Computed values

gaseous C2H3Cl, name: chloroethylene / ωB97M-V//ωB97X-D3(BJ) (remark: not checked against measurements; spin-contaminated; not a one-electron transition, so may not be a spectrum's first strong band; the ion is at best metastable) / anion vertical detachment energy (the anion is in loosely held pieces): 3.84 eV
gaseous InMe3(NHMe2), name: (dimethylamine)trimethylindium / ωB97M-V//ωB97X-D3(BJ) (remark: not checked against measurements; the ion is at best metastable) / anion vertical detachment energy (the anion is in loosely held pieces): 1.11 eV
gaseous RhI4, name: rhodium tetraiodide / PBE0-D3(BJ)//ωB97X-D3(BJ) (remark: not checked against measurements; a ground state's spin is unsure; probably a little low, as the bonds to iodine come out too short) / anion vertical detachment energy: 3.99 eV
gaseous Te(iPr), name: isopropyltellurium / r2SCAN-D4//ωB97X-D3(BJ) (remark: not checked against measurements) / anion vertical detachment energy: 1.73 eV
gaseous BMe3(PH3), name: trimethyl(phosphine)boron / PBE0-D3(BJ)//ωB97X-D3(BJ) (remark: not checked against measurements; the ion is at best metastable) / anion vertical detachment energy (the anion is in loosely held pieces): 2.18 eV
gaseous InMe3(OMe2), name: (dimethyl ether)trimethylindium / B2GP-PLYP-D3(BJ)//ωB97X-D3(BJ) (remark: not checked against measurements; the ion is at best metastable) / anion vertical detachment energy (the anion is in loosely held pieces): 1.05 eV
gaseous Si(CH2SiMe3)F3, name: trifluoro(trimethylsilylmethyl)silane / r2SCAN-D4//ωB97X-D3(BJ) (remark: not checked against measurements; the ion is at best metastable) / anion vertical detachment energy: 1.89 eV
gaseous Ru(allyl), name: (allyl)ruthenium / PBE0-D3(BJ)//ωB97X-D3(BJ) (remark: not checked against measurements; a ground state's spin is unsure; lacks the spin-orbit correction; not a one-electron transition, so may not be a spectrum's first strong band) / anion vertical detachment energy: 0.37 eV
gaseous CH2(SiCl3)2, name: bis(trichlorosilyl)methane / ωB97M-V//ωB97X-D3(BJ) (remark: not checked against measurements) / anion vertical detachment energy: 2.85 eV
gaseous ZnMeI, name: iodo(methyl)zinc / ωB97M-V//ωB97X-D3(BJ) (remark: not checked against measurements; probably a little low, as the bonds to iodine come out too short) / anion vertical detachment energy: 1.40 eV
gaseous WF3Cl, name: chlorotrifluorotungsten / CCSD(T)//ωB97X-D3(BJ) (remark: not checked against measurements) / anion vertical detachment energy: 2.76 eV
gaseous Re(OH)2, name: dihydroxorhenium / ωB97M-V//ωB97X-D3(BJ) (remark: not checked against measurements) / anion vertical detachment energy: 1.79 eV
gaseous Me2S2, name: dimethyl disulfide / r2SCAN-D4//ωB97X-D3(BJ) (remark: not checked against measurements) / anion vertical detachment energy: 1.78 eV
gaseous PhCOOH, name: benzoic acid / B2GP-PLYP-D3(BJ)//ωB97X-D3(BJ) (remark: not checked against measurements) / anion vertical detachment energy: 0.28 eV
gaseous RuOBr, name: bromooxoruthenium / r2SCAN-D4//ωB97X-D3(BJ) (remark: not checked against measurements; an electronic state is unsure) / anion vertical detachment energy: 2.89 eV
gaseous V(SiH3)Cl3, name: trichloro(silyl)vanadium / CCSD(T)//ωB97X-D3(BJ) (remark: not checked against measurements; spin-contaminated) / anion vertical detachment energy: 3.95 eV